{"formula": "orthorhombic ordered Cs₀.₅Rb₀.₅PbBr₃", "sg": "Pmn2₁", "xc": "r²SCAN", "lowest optical phonon at the zone centre (negative if imaginary) [cm⁻¹]": 19.18, "mean electronic relative permittivity": 3.667, "long-wavelength refractive index (mean over directions)": 1.915}
{"formula": "VCu2", "sg": "Cmcm", "xc": "GGA-PBEsol", "lowest optical phonon at the zone centre (negative if imaginary) [cm⁻¹]": 83.43}
{"formula": "monoclinic Sr₂As₂O₂Se₃", "sg": "C2/m", "xc": "GGA-PBEsol", "volume [Å³ per atom]": 21.4}
{"formula": "monoclinic ZrVSe₄", "sg": "C2/m", "xc": "r²SCAN+rVV10", "energy of formation [eV per atom]": -1.15}
{"formula": "trigonal Si₅C", "sg": "P3m1", "case": "under an applied pressure of 4 GPa", "xc": "DFT-LDA", "density of states within about 0.2 eV of the Fermi level [states/eV per atom]": 0.156}
{"formula": "hexagonal CaAuAl", "sg": "P6̄2m", "xc": "PET-MAD-S 1.6 (machine-learned potential)", "elastic constant C44 [GPa]": 43.73, "Poisson's ratio (Hill average)": 0.285, "longitudinal speed of sound in a polycrystal [km/s]": 3.952, "transverse speed of sound in a polycrystal [km/s]": 2.166, "elastic Debye temperature [K]": 258.6}
{"formula": "Au2AgInSb", "sg": "P3m1", "xc": "rVV10", "volume [Å³ per atom]": 24.1}
{"formula": "monoclinic ordered Cd₀.₇₅Zn₀.₂₅Se₀.₇₅Te₀.₂₅", "sg": "Cm", "xc": "HSE", "calculated band gap [eV]": 1.33}